{"compound": "Li8In3", "space_group": "R-3m", "method": "r2SCAN+rVV10", "E_form [eV per atom]": -0.29}